First-principles data

Q: What does TPSS give for SnMgO2 in P21/m (-1.5% biaxial strain in the (001) plane) (remark: doubtful)?
A: The hole mass (harmonic mean over directions) is 1.253 m_e.

Task: estimate the rev-vdW-DF2 result for H₂TeO₄ in P2₁2₁2₁, No. 19 (lattice fixed to that of H₂SeO₄) (remark: doubtful).
Answer: hole mass (harmonic mean over directions) 5.721 m_e

Task: estimate the PBE result for CsNaF2 in P4/mmm (remark: doubtful).
Answer: hole mass (harmonic mean over directions) 1.564 m_e

Q: What does PBE give for wurtzite CdSe (under 6 GPa)?
A: The hole mass (harmonic mean over directions) is 0.220 m_e.
When CdSe (P63mc) at ambient pressure is measured, the hole mass is 0.6 m_e (density-of-states).

Task: estimate the r²SCAN+rVV10 result for ordered WS₁.₅Te₀.₅ in Pmc2₁, No. 26 (uniaxial [100] strain of -1.2%).
Answer: hole mass (harmonic mean over directions) 0.832 m_e

Task: estimate the PBE result for SnHfPb₂O₆ in Pmm2, No. 25 (remark: doubtful).
Answer: hole mass (harmonic mean over directions) 0.689 m_e

Q: What does PBEsol give for AlTaO4 in Pbcn (-1% biaxial strain in the (001) plane) (remark: doubtful)?
A: The hole mass (harmonic mean over directions) is 0.953 m_e.

Task: estimate the revPBE result for HfSr₂GeO₆ in Fm3̄m, No. 225 (remark: doubtful).
Answer: hole mass (harmonic mean over directions) 1.205 m_e

Task: estimate the PBEsol result for arsenopyrite FeAsS (remark: doubtful).
Answer: hole mass (harmonic mean over directions) 1.508 m_e

Q: What does PBEsol give for an ultrathin sheet of In₄TeSe₂S?
A: The hole mass (harmonic mean over directions) is 0.239 m_e.

Task: estimate the RPBE result for cubic perovskite HfPbO₃ (remark: doubtful).
Answer: hole mass (harmonic mean over directions) 1.778 m_e

Q: What does PBEsol give for ordered Sn₁.₅Ge₁.₅N₄ in Pm, No. 6 ((001) biaxial strain, ε = -2.25%) (remark: doubtful)?
A: The hole mass (harmonic mean over directions) is 1.741 m_e.

Q: What does PBE give for KAuF4 in I4/mcm (remark: doubtful)?
A: The hole mass (harmonic mean over directions) is 3.647 m_e.

Q: What does r2SCAN give for Pb3WO5BrCl in Cmcm (-3% biaxial strain in the (010) plane, other dimensions held)?
A: The hole mass (harmonic mean over directions) is 0.748 m_e and the mean in-plane stress, positive in tension is -5.204 GPa.

Q: What does r2SCAN give for ordered PbS₀.₉Se₀.₁ in C2/m, No. 12 (remark: doubtful)?
A: The hole mass (harmonic mean over directions) is 0.149 m_e.

Q: What does WC give for Nb₂LiAgO₆ in R3, No. 146 (remark: doubtful)?
A: The hole mass (harmonic mean over directions) is 1.896 m_e.

Q: What does optB86b-vdW give for Bi₂Te₃ in R3̄m, No. 166 ((0001) biaxial strain, ε = -1.5%)?
A: The hole mass (harmonic mean over directions) is 0.059 m_e.
When unstrained Bi2Te3 (R-3m) is measured, the hole mass is 0.2 m_e (300 K).

Task: estimate the PBEsol result for PbSnCs₂Cl₆ in P4/mmm, No. 123.
Answer: hole mass (harmonic mean over directions) 0.108 m_e

Task: estimate the GFN1-xTB (tight binding) result for Si₂CN₄ in Aea2, No. 41 ((001) biaxial strain, ε = -2%).
Answer: hole mass (harmonic mean over directions) 2.926 m_e, energy relative to the unstrained cell 11.42 meV/atom and mean in-plane stress, positive in tension -6.339 GPa

Task: estimate the revTPSS result for cubic perovskite SnSrO₃ (remark: doubtful).
Answer: hole mass (harmonic mean over directions) 0.996 m_e

Task: estimate the PBEsol result for BaAu2Se4 in I41/a (remark: doubtful).
Answer: hole mass (harmonic mean over directions) 2.379 m_e

Task: estimate the AM05 result for SnZrSr₂O₆ in P4/mmm, No. 123 (lattice fixed to that of Ba₂ZrSnO₆) (remark: doubtful).
Answer: hole mass (harmonic mean over directions) 1.211 m_e

Task: estimate the r2SCAN result for matlockite-type SrFBr in P4/nmm, No. 129 (uniaxial [110] strain of -1%) (remark: doubtful).
Answer: hole mass (harmonic mean over directions) 1.245 m_e

Q: What does PBEsol give for ordered Hf₀.₇₅Zr₀.₂₅O₂ in Pm3̄m, No. 221?
A: The hole mass (harmonic mean over directions) is 0.708 m_e.